| Crystal | Space group | System | Method | Remark | Result |
|---|---|---|---|---|---|
| α-cristobalite SiO₂(101) slab bearing 4.9 single silanols (≡Si-OH) per square nanometer of surface | - | band of the O-H stretch of hydrogen-bonded OH bonded to Si (one mode per cell) at the reacting site after the step O-HfBr3* + H2S → O-HfBr2(SH)* + HBr (earlier: HfBr4 binds at O-H and loses Br as HBr), cell area 1.6 nm² | r2SCAN+rVV10 | such values missed their lab check in r2SCAN+rVV10; the product may have lower forms | harmonic vibrational wavenumber ν̃ 3406 1/cm; harmonic vibrational frequency upon H-to-D isotopic substitution 2483 1/cm |
| Zn on Zr's site in amorphous Ni50Zr50 | - | mean over sites | PBEsol on r2SCAN geometries | not checked against measurements; a learned potential made the glass; only 1 site gave a value; sites were chosen for an easy hop of the host's atom | energy gained on bringing a Zr vacancy from far away to a neighbouring site -0.15 eV; migration barrier into a neighboring Zr vacancy 0.30 eV |
| OH-terminated amorphous HfO₂ (6.7 OH nm⁻²) | - | band of the O-H stretch of hydrogen-bonded OH bonded to two Hf (the higher in wavenumber of 2 such; one mode per cell) at the reacting site after the step O-HfCl3* + H2O → O-HfCl2(OH)* + HCl (earlier: HfCl4 binds at O-H and loses Cl as HCl), cell area 1.2 nm² | rev-vdW-DF2 | one small patch, and a learned potential made the glass; the product may have lower forms | avg. bond length (stretching bonds) 0.988 Å |
| amorphous Ga-Zn oxide (Ga:Zn = 1:1) | - | O atom (neighbours Ga at 1.94 Å (which has 4 O), Zn at 2.05 Å (4 O), Zn at 2.09 Å (5 O), Zn at 2.10 Å (5 O)), defect-free, quenched sample 1, 1 eV broadening, energy scale calibrated to ZnO's measured peak | r2SCAN with half a core hole | not checked against measurements; a learned potential made the glass | O K-edge absorption cross section at the 1st of 4 peaks 1.06 Mb; cross section at the 2nd of 4 maxima in the O K-edge NEXAFS 0.97 Mb; σ_abs at the 3rd of 4 O K-edge peaks 0.75 Mb; maximum cross-section of the 4th of 4 peaks in the O K-edge absorption spectrum 0.62 Mb |
| clean (110) facet of RuAl | - | ordered monolayer of the phosphonic acid C8H19O3P (R-PO(OH)2 → RPO3H* + ½ H2, R = octyl) | optB88-vdW on rev-vdW-DF2 geometries | this kind of calculation missed its lab check; r2SCAN+rVV10's magnetism here may be an artefact | optimal packing density in terms of energy per molecule, comparing 3.19 and 3.99 3.19 molecules/nm² |
| amorphous In-Ga-Zn oxide (In:Ga:Zn = 1:3:6) | - | Ga atom (bonded to 4 O; 3.76 Å from the defect) at interstitial H (charge +1; as a hydroxyl; nearest metals Zn at 2.5 Å, Ga at 2.7 Å, In at 2.8 Å, Zn at 3.0 Å and Zn at 3.1 Å) | r²SCAN | not checked against measurements; a learned potential made the glass; without the cell's charged background, about 0.2 eV higher per unit of positive charge; with the core hole its sign may differ | Ga 1s XPS binding energy shift (initial-state approximation) referenced to the mean of all Ga sites in the defect-free film -0.48 eV; initial-state Ga 1s core-level shift (CLS) from the same atom's binding energy in the pristine structure -0.12 eV |
| cristobalite-like germanium diselenide | I-42d | Ru substituting for Ge (Ru_Ge) | r2SCAN+rVV10 | - | shortest Ru–Se bond length, q = +1 2.31 Å; displacement of Ru from the lattice site in charge state +1 0.02 Å; shortest Ru–Se bond length, q = 0 2.33 Å; displacement of Ru from the lattice site in charge state 0 0.01 Å; shortest Ru–Se bond length, q = -1 2.34 Å; displacement of Ru from the lattice site in charge state -1 0.23 Å |
| amorphous Al₂O₃ film on amorphous InGaZnO₄ | - | Ga atom (bonded to 3 O at 1.87 to 1.96 Å and 1 Zn at 2.45 Å; 1.5 Å from the defect's centre; 0.5 Å into the amorphous InGaZnO4 from the interface) at an O vacancy (charge 0; 0.2 Å into the amorphous InGaZnO4 from the interface) in a stack | HSE06 ΔSCF | atoms' shifts narrowly missed their lab check; one small model of the interface | Ga 2p core-level shift (CLS) referenced to the same atom in the defect-free cell -0.75 eV |
| amorphous In-Ga oxide (In:Ga = 1:2) | - | O atom (neighbours Ga at 1.78 Å (which has 4 O), In at 2.14 Å (4 O), In at 2.16 Å (6 O); 2.72 Å from the defect) at an O vacancy holding one H (charge -1; as H on metal; the missing O was bonded to 3 Ga; nearest metals Ga at 1.6 Å, In at 2.2 Å, Ga at 2.3 Å, Ga at 2.9 Å and Ga at 3.4 Å) | HSE06 on r2SCAN geometries | such values missed their lab check; a learned potential made the glass; metals trap two of the electrons, and in HSE06 such forms are almost never as stable as charge +1 | ¹⁷O quadrupolar coupling constant C_Q 4.45 MHz; asymmetry η_Q of the quadrupole coupling tensor 0.82 |
| RhCl(PF₃)₂(a) → RhCl(PF₃)(a) + PF₃(a) on zinc-precovered rhodium (111) at 15.9 Zn nm⁻² | - | surface cell area 1.57 nm² | optB88-vdW//rev-vdW-DF2 | the same calculation in rev-vdW-DF2 missed its lab check on clean surfaces' barriers; it may split as it lands; no saddle was found on the path | energy barrier of the proposed pathway from the adsorbed reactant 1.22 eV |
| aqueous cleavage of the Ge-Si bond of Ge(OH)-Si at a corner of a ten-atom cage cut from silicon and capped with H, as on a (111) face, with Si elsewhere (a cluster model of SiGe) by F⁻ | - | direct mechanism with no adduct intermediate, 3 additional explicit waters, etchant concentration 1 mol/L | r2SCAN-D4/SMD//B3LYP-D4 | this method missed its lab check; the change with temperature is unreliable; ωB97M-V's barriers for Ge and SiGe are far above those from measured etch rates | base-10 logarithm of the per-bond Eyring rate in s⁻¹ at 80 °C and an etchant concentration of 1 mol L⁻¹ -8.0 |
| non-crystalline In–Ga–Zn oxide with [In]:[Ga]:[Zn] = 5:1:6 | - | Zn atom (neighbours O at 1.86, 1.88 and 1.94 Å; nearest metal In at 2.97 Å; 4.1 Å from the defect) at an O vacancy holding one H (charge 0; as H on metal; the missing O was bonded to 1 In, 1 Ga and 1 Zn; nearest metals Ga at 2.0 Å, In at 2.1 Å, Zn at 2.5 Å, Zn at 3.3 Å and Zn at 3.7 Å) | HSE06 on r2SCAN geometries | not checked against measurements; a learned potential made the glass; it may ionize in a larger cell; the isotropic part lacks core polarization; this form is never the stable one in HSE06 | ⁶⁷Zn isotropic hyperfine parameter A_iso 16.8 MHz; ⁶⁷Zn hyperfine principal value (smallest in magnitude) 11.1 MHz; intermediate-magnitude principal value of the ⁶⁷Zn hyperfine tensor 12.7 MHz; principal ⁶⁷Zn hyperfine coupling constant of largest magnitude 26.5 MHz |
| CoCp2 adsorbed on Ge(100)-(2×1), with one OH and one H on each dimer, and every OH on the same side of the row | - | coverage 0.78 per nm², intact | r2SCAN+rVV10 | the gap nearly closes, so it's sensitive to the cell and method | deformation energy of the surface 0.05 eV; energy cost of distorting the adsorbate from its free geometry to its adsorbed geometry 0.02 eV; interaction energy (E_int) of the distorted fragments, adsorbate and surface -0.73 eV; non-local van der Waals contribution to the adsorption energy -0.40 eV |
| wurtzite GaN | P63mc | O on N's site next to a vacancy of Ga, net spin 1 μB at charge -1 and 0 μB at charge -2 | r²SCAN | - | generalised configuration coordinate offset ΔQ between the -1 and -2 charge states 1.43 amu^½ Å; maximum atomic displacement between charge states -1 and -2 0.09 Å |
| bare wurtzite ZnO(10-10) | - | ordered monolayer of C6H6O (R-OH → RO* + H*, R = phenyl, H* on a surface anion), 2.98 molecules per nm², 1 per cell | rev-vdW-DF2 | not checked against measurements | energy change per molecule on reaction of the gas with the uncoated surface (negative if energy is released) -2.12 eV; grafting energy per unit area from the vapour onto the ungrafted surface (negative = favourable) -6.3 eV/nm² |
| non-crystalline In–Ga–Zn oxide with [In]:[Ga]:[Zn] = 2:1:1 | - | In atom (bonded to 5 O; 1.89 Å from the defect) at an O vacancy (charge +2; the missing O was bonded to 1 In, 2 Ga and 1 Zn; nearest metals In at 1.9 Å, Ga at 2.2 Å, Zn at 2.2 Å, Ga at 2.3 Å and Zn at 2.9 Å) | LAK on r2SCAN geometries | such values missed their lab check, which had only other elements; a learned potential made the glass | ¹¹⁵In nuclear quadrupole coupling constant (C_Q) 249 MHz |